Calculated properties

| crystal | case | theory | remark | result |
|---|---|---|---|---|
| amorphous La18.18Si18.18O63.64 (at.%) | Mg at an interstitial site, mean over sites | hybrid DFT (HSE06) | this method failed its lab check; a learned potential made the glass; only 3 of 6 sites gave a value | effective correlation energy U (charge +1) -0.13 eV |
| amorphous Si42.86N57.14 (at.%) | Ni-for-Si substitution, mean over sites | hybrid DFT (HSE06) | this method failed its lab check in oxides; a learned potential made the glass | effective correlation energy U (charge -2) 2.22 eV |
| amorphous ZnSnO3 | interstitial Co, mean over sites | hybrid DFT (HSE06) | this method failed its lab check; a learned potential made the glass; only 3 of 6 sites gave a value | effective correlation energy U (charge +2) 2.31 eV |
| amorphous Nb28.57O71.43 (at.%) | vacant O site, mean over sites | hybrid DFT (HSE06) | this method failed its lab check; a learned potential made the glass; only 1 of 6 sites gave a value | effective correlation energy U (charge 0) 0.40 eV |